Simulation summary

crystal, symmetry, system, functional, min. optical phonon freq. at Γ (imag. as negative) [cm⁻¹]
CoAl3, Pm-3m, +2.4% uniaxial strain along [111], EAM (force field), -60.15
CuPt-ordered Ga2AsSb, R3m, -, LDA, 51.12
In3TeSeS, Cm, -, SevenNet-0+D3(BJ) (machine-learned potential), 10.54
Li₂CuAlN₂, Pmn2₁, -, PET-MAD-S 1.6 (machine-learned potential), 36.17
CuPt-ordered Ga₀.₅Al₀.₅As, R3m, uniaxial strain ∥ [1-100]: -3%, GGA-PBE, 63.48
CsICl₂ (cesium dichloroiodate), R-3m, "[0001], [1-100] shear strain component = +4.5%", GGA-PBE, 33.34
Ag2H, P-3m1, -, SevenNet-0 (machine-learned potential), -475.8
GeS (germanium(II) sulfide), -, sheet, GGA-PBEsol, 84.62
2H-SiC, P63mc, "+1.5% biaxial strain in the (0001) plane, other dimensions held", GGA-PBE, 257.5
2H-MoTe2, P63/mmc, +2.4% uniaxial strain along [1-100], r2SCAN+rVV10, 23.09
ordered Hf₀.₅Zr₀.₅N, P4/mmm, -, GGA-PBE, 166.2
ZrMoO₅, I4mm, -, CHGNet 0.3.0 (machine-learned potential), -131.1